DFT-r2SCAN gives Ni3Cu2Ge2 (R-3m, no. 166) an average volume of nickel atoms by Bader partitioning of 11.1 Å³, an average volume of copper atoms by Bader partitioning of 11.9 Å³ and an average volume of germanium atoms by Bader partitioning of 13.8 Å³. DFT-r2SCAN gives Sr3Ga3Ge2TaO14 (P321) an average volume of strontium atoms by Bader partitioning of 17.2 Å³, an average volume of gallium atoms by Bader partitioning of 8.2 Å³, an average volume of germanium atoms by Bader partitioning of 8.2 Å³, an average volume of tantalum atoms by Bader partitioning of 8.9 Å³ and an average volume of oxygen atoms by Bader partitioning of 15.1 Å³. r2SCAN+rVV10 gives TlLaCdBr6 (P-31c, no. 163) an average volume of thallium atoms by Bader partitioning of 32.9 Å³, an average volume of lanthanum atoms by Bader partitioning of 21.9 Å³, an average volume of cadmium atoms by Bader partitioning of 17.1 Å³ and an average volume of bromine atoms by Bader partitioning of 41.0 Å³. r2SCAN+rVV10 gives Th6RuTe2 (P-62m, no. 189) an average volume of thorium atoms by Bader partitioning of 28.1 Å³, an average volume of ruthenium atoms by Bader partitioning of 24.9 Å³ and an average volume of tellurium atoms by Bader partitioning of 31.3 Å³. r2SCAN+rVV10 predicts that C8H8Cu2N8 (P2_1/c, no. 14) has an average volume of copper atoms by Bader partitioning of 13.8 Å³, an average volume of carbon atoms by Bader partitioning of 9.8 Å³, an average volume of nitrogen atoms by Bader partitioning of 13.8 Å³ and an average volume of hydrogen atoms by Bader partitioning of 5.9 Å³. DFT-r2SCAN gives SrPdAgGe2 (I-4m2, no. 119) an average volume of strontium atoms by Bader partitioning of 18.6 Å³, an average volume of palladium atoms by Bader partitioning of 21.6 Å³, an average volume of silver atoms by Bader partitioning of 20.4 Å³ and an average volume of germanium atoms by Bader partitioning of 21.1 Å³. DFT-r2SCAN gives YMn6Co6 (Immm, no. 71) an average volume of yttrium atoms by Bader partitioning of 14.4 Å³, an average volume of manganese atoms by Bader partitioning of 13.0 Å³ and an average volume of cobalt atoms by Bader partitioning of 13.8 Å³. r2SCAN+U gives HfVF6 (Fm-3m, no. 225) an average volume of hafnium atoms by Bader partitioning of 9.8 Å³, an average volume of vanadium atoms by Bader partitioning of 10.4 Å³ and an average volume of fluorine atoms by Bader partitioning of 16.5 Å³. DFT-r2SCAN predicts that Ti8CN2 (C2/m, no. 12) has an average volume of titanium atoms by Bader partitioning of 14.0 Å³, an average volume of carbon atoms by Bader partitioning of 14.7 Å³ and an average volume of nitrogen atoms by Bader partitioning of 11.7 Å³. DFT-r2SCAN predicts that MgMnCo2C (P4/mmm, no. 123) has an average volume of magnesium atoms by Bader partitioning of 5.5 Å³, an average volume of manganese atoms by Bader partitioning of 13.9 Å³, an average volume of cobalt atoms by Bader partitioning of 14.6 Å³ and an average volume of carbon atoms by Bader partitioning of 9.7 Å³. r2SCAN+rVV10 predicts that Li2AlBr5 (Pnnm) has an average volume of lithium atoms by Bader partitioning of 4.1 Å³, an average volume of aluminum atoms by Bader partitioning of 5.3 Å³ and an average volume of bromine atoms by Bader partitioning of 43.5 Å³. DFT-r2SCAN predicts that Ti4Ta2Sn3C3 (C2/c, no. 15) has an average volume of titanium atoms by Bader partitioning of 9.8 Å³, an average volume of tantalum atoms by Bader partitioning of 14.3 Å³, an average volume of tin atoms by Bader partitioning of 24.7 Å³ and an average volume of carbon atoms by Bader partitioning of 12.9 Å³.